r²SCAN gives Ti₈Os₈P₈H (Pm) (spin polarization neglected) a D_calc of 10.68 g cm⁻³, a cohesive energy (E_coh) of 6.12 eV per atom and a density of states at the Fermi level of 0.581 per eV per atom.
r2SCAN+rVV10 predicts that YMg₄Pd (Pmma) has an elongation of the equilibrium crystal shape of 1.03, an equilibrium morphology flatness of 1.06, a Wulff area ratio A_{hkl}/A_total for the dominant form of 42 %, a Wulff-shape surface energy Σγ_hkl A_hkl/ΣA_hkl of 1.101 J m-2, an energy of formation of a 5 nm nanocrystal of -0.138 eV per atom and a degree of sphericity of the equilibrium crystal habit of 0.96.
r2SCAN+rVV10 gives PaScTc₂ (Fm-3m) a magnetization M of 0.0 Bohr magnetons per atom.
r²SCAN gives neutral V_Ir in La₆Ir₃Pt (P2₁/m) a ΔM_tot per vacancy of 0.00 μ_B.
r²SCAN predicts that neutral V_Mg in Mg₃RhIn (Cmcm) (Mg-rich regime) has a formation energy of 1.0 eV.
rev-vdW-DF2 predicts that YIn₂Te₄ (R-3m) has an enthalpy of formation of -0.6 eV per atom.
r2SCAN, against HSE06's band edges gives Ge_As in ZnAlAsSe (R3m) a distance of the deepest charge transition level from the closer band edge of 0.71 eV and a depth of the impurity acceptor level above the top of the valence band of 0.71 eV.
the study of doping limits (r2SCAN+rVV10, against HSE06's band edges) gives Cu2InGaTe4 (I-4) an n-type doping limit below the conduction band minimum of 0.59 eV, a Fermi-level limit for hole doping, measured upward from the top of the valence band of -0.34 eV and a min(n-type doping limit below CBM, p-type doping limit above VBM) of -0.34 eV.
r²SCAN gives Co₃Ni₈(113) surface (C2/m) a surface energy per unit area of 2.2 J m-2.
r²SCAN predicts that NaCdSbS3 (C2/c) has a K_0 of 23 GPa.
r²SCAN predicts that B1 indium monoselenide has a modulus of rigidity (G) of 13 GPa and a modulus of elasticity of 36 GPa.
HSE gives Ag₂GeTe₂S (Cmc2₁) a theoretical bandgap energy of 0.6 eV.